Simulation summary

r²SCAN on geometries relaxed in each spin predicts that gaseous W(C9H14Si)2 (C9H14Si has SMILES C[Si](C)(C)c1ccccc1) (from the crystal with space group P212121, 4 formula units per primitive cell, hypothetical packing copied from the Cr analogue) has an energy difference E(S = 1) minus E(S = 0) of 111 kJ mol⁻¹.

r²SCAN on an unrelaxed geometry taken from a crystal predicts that gaseous Cr(C16H22Si2) (C16H22Si2 has SMILES C[Si](C)(c1ccccc1)[Si](C)(C)c1ccccc1) (from the crystal with space group Pnma, 4 formula units per primitive cell) has an energy difference E(S = 1) minus E(S = 0) of 122 kJ mol⁻¹ and an energy difference E(S = 2) minus E(S = 0) of 325 kJ mol⁻¹.

r²SCAN on an unrelaxed geometry taken from a crystal predicts that gaseous Pd(C11H11N2)(acac) (C11H11N2 has SMILES Cc1cc(C)c(-c2ccccn2)[n-]1) (from the crystal with space group P21/c, 8 formula units per primitive cell) has an energy difference E(S = 1) minus E(S = 0) of 228 kJ mol⁻¹.